{"compound": "GeI2", "space_group": "R-3m", "method": "rev-vdW-DF2", "formation energy from the elements [eV atom⁻¹]": -0.65, "observed": "GeI2 (P-3m1): formation enthalpy -88.002 kJ/mol (298 K)"}
{"compound": "Ge3Si", "space_group": "Imm2", "method": "r²SCAN", "formation energy from the elements [eV atom⁻¹]": 0.02}